Within ωB97X-D3(BJ), gaseous SiMe3(NEtMe) (name: (ethylmethylamino)trimethylsilane) is found to have a Hirshfeld charge on the Si atom of 0.41 e, a Hirshfeld charge on each methyl ligand of -0.11 e and a Hirshfeld charge on the ethylmethylamido ligand of -0.11 e.
gaseous Si(tBu)F2 (name: (tert-butyl)difluorosilicon) was studied in ωB97X-D3(BJ), where its Hirshfeld charge on the Si atom equals 0.40 e, its Hirshfeld charge on the tert-butyl ligand equals 0.00 e, its Hirshfeld charge on each F atom equals -0.20 e, its Hirshfeld spin population on the Si atom equals 0.72, its Hirshfeld spin population on the tert-butyl ligand equals 0.16 and its Hirshfeld spin population on each F atom equals 0.06.
Within ωB97X-D3(BJ), gaseous SiH3(NiPr2)⁺ (doublet, cation of: (diisopropylamino)silane (DIPAS)) is found to have a Hirshfeld charge on the Si atom of 0.44 e, a Hirshfeld charge on each lone H on the central Si of -0.03 e, a Hirshfeld charge on the diisopropylamido ligand of 0.66 e, a Hirshfeld spin population on the Si atom of 0.04, a Hirshfeld spin population on each lone H on the central Si of 0.02 and a Hirshfeld spin population on the diisopropylamido ligand of 0.92.
Within ωB97X-D3(BJ), gaseous SiF(OMe)2 (name: fluorodimethoxosilicon) is found to have a Hirshfeld charge on the Si atom of 0.46 e, a Hirshfeld charge on the F atom of -0.20 e, a Hirshfeld charge on each methoxo ligand of -0.13 e, a Hirshfeld spin population on the Si atom of 0.72, a Hirshfeld spin population on the F atom of 0.07 and a Hirshfeld spin population on each methoxo ligand of 0.1.